Simulation summary

- Mo<sub>2</sub>IrSi<sub>3</sub> (P4/mmm), (110) in-plane biaxial strain of +1%: HSE06 calculated E<sub>gap</sub> 0.00 eV
- Pd<sub>3</sub>CuZn<sub>2</sub> (P4/mmm): r2SCAN+rVV10 calculated E<sub>gap</sub> 0.00 eV
- Hf2GeS4Se2 (Cm), -1.5% uniaxial strain along [010]: r2SCAN-L calculated E<sub>gap</sub> 0.46 eV
- CdSe (P3221): RS-DDH calculated E<sub>gap</sub> 1.10 eV; vs measured: CdSe (α, P63mc): band gap = 1.74 eV (298 K)
- VCrIr3Mn3 (P-6m2), +1% uniaxial strain along [11-20]: HISS calculated E<sub>gap</sub> 0.00 eV
- Ni<sub>2</sub>WCu (P4/mmm): HSE06 calculated E<sub>gap</sub> 0.00 eV
- Cu3In2 (P-3m1), on the lattice of Ag3In2: HSE12 calculated E<sub>gap</sub> 0.00 eV
- Zr<sub>3</sub>In (P6<sub>3</sub>/mmc): r2SCAN calculated E<sub>gap</sub> 0.00 eV
- MgLa<sub>2</sub>TiO<sub>6</sub> (C2/m), ε_[001] = +1.2%, uniaxial: HISS calculated E<sub>gap</sub> 5.71 eV
- NaInI<sub>4</sub> (I-4): r2SCAN calculated E<sub>gap</sub> 3.20 eV
- TbRu2B2 (I4/mmm, No. 139), -1.5% uniaxial strain parallel to [110]: PBEsol calculated E<sub>gap</sub> 0.00 eV
- CaGaAlSe4 (Cmcm): r2SCAN+rVV10 calculated E<sub>gap</sub> 1.35 eV
- Zr<sub>2</sub>Ti<sub>2</sub>GeSi (P4mm), (001) in-plane biaxial strain of -1%: HSE06 calculated E<sub>gap</sub> 0.00 eV
- CoAu<sub>2</sub>CuSn<sub>2</sub> (Immm), ε_[100] = -1.5%, uniaxial: HSE06 (remark: not the ground state) calculated E<sub>gap</sub> 0.00 eV
- Mn3Pd2PtNi6 (C2/m): HSE06 (remark: doubtful: the cell isn't fully relaxed) calculated E<sub>gap</sub> 0.00 eV
- Mg2Hg2Se3S (Pm): M06-SX calculated E<sub>gap</sub> 1.66 eV
- BeCN<sub>2</sub> (I-4m2), 2.5 GPa: evGW0@PBEsol calculated E<sub>gap</sub> 6.33 eV
- MgZnS<sub>2</sub> (Cm): GW (G0W0 from PBE) calculated E<sub>gap</sub> 4.05 eV
- CsKAuP (P2<sub>1</sub>/m), 4 GPa: B3LYP calculated E<sub>gap</sub> 1.78 eV
- Cu<sub>3</sub>Ir<sub>4</sub>Si<sub>2</sub> (P-3m1): r2SCAN+SOC calculated E<sub>gap</sub> 0.00 eV
- In<sub>5</sub>Si (P2/m): HSE06 calculated E<sub>gap</sub> 0.00 eV
- CaCdZn<sub>3</sub>Se<sub>5</sub> (Imm2): HSE06 calculated E<sub>gap</sub> 2.15 eV
- Au2Cu (I4/mmm): PBEsol calculated E<sub>gap</sub> 0.00 eV
- Pd<sub>3</sub>InSnSe<sub>2</sub> (R-3m): HSE06 calculated E<sub>gap</sub> 0.00 eV
- CaCoOS (Cmc21), +4.5% shear strain between [010] and [100]: HISS calculated E<sub>gap</sub> 4.05 eV
- SiC<sub>2</sub>N<sub>4</sub> (Pn-3m), 4 GPa: HSE06 calculated E<sub>gap</sub> 5.56 eV
- AlAs (P42/mnm), -2.4% uniaxial strain along [110]: PBEsol calculated E<sub>gap</sub> 1.16 eV; vs measured: unstrained AlAs (F-43m): band gap = 2.16 eV (approximate)
- NiCu (C2/m): PBEsol+DMFT calculated E<sub>gap</sub> 0.00 eV
- Hf<sub>2</sub>Mo<sub>2</sub>SSe<sub>5</sub>Te<sub>2</sub> (Pm): HISS calculated E<sub>gap</sub> 0.00 eV
- AlBP<sub>2</sub> (P-4m2), (001) in-plane biaxial strain of -1%: B3LYP calculated E<sub>gap</sub> 1.94 eV
- Ag4Zn2Si2Se3S5 (P1), +1.5% uniaxial strain along [100]: evGW@r2SCAN calculated E<sub>gap</sub> 2.78 eV
- BaHgS<sub>2</sub> (R-3m): evGW0@r2SCAN calculated E<sub>gap</sub> 4.45 eV